With r2SCAN+rVV10, we obtain for Cs2SnSb2 (Ibam) an average volume per atom of 46.5 Å3/atom.

With r2SCAN, we obtain for YV6Sn6 (P6/mmm) an average volume per atom of 18.4 Å3/atom.

With r2SCAN+U, we obtain for KNiAsO4 (R-3) an average volume per atom of 14.7 Å3/atom.

Calculations on KCaNpCl6 (P-31c) with r2SCAN+rVV10 yield an average volume per atom of 31.4 Å3/atom.